C diffusion along the Σ27 (115)[1-10] symmetric tilt grain boundary in fcc Cu was studied in GGA-PBEsol (remark: the same calculation in r2SCAN missed its lab check), where its activation energy including any defect formation (along [1-10]) equals 0.45 eV, its activation energy including any defect formation (along [55-2]) equals 1.58 eV, its activation energy in the easiest direction minus the bulk's equals -0.75 eV and its activation energy in the easiest direction minus the bulk's, plus the segregation energy equals -1.34 eV.
The reaction O-H* + Mn(EtCp)2 → O-Mn(EtCp)* + EtCpH (first ligand exchange) on hydroxylated monoclinic HfO₂(-111) surface with terminal and bridging OH densities of 2.3 and 2.3 nm⁻², respectively (A = 1.31 nm² per surface cell) was studied in ωB97M-V//r2SCAN+rVV10 (remark: not checked against measurements), where its desorption energy of the gaseous product equals 0.56 eV.